formula  space group  theory  CBM effective mass [mₑ]
tetragonal YCuS2 (yttrium copper sulfide)  P-421m  MS1  0.40
orthorhombic InNaCs2Br3Cl3  Fmm2  DFT (PBEsol)  0.36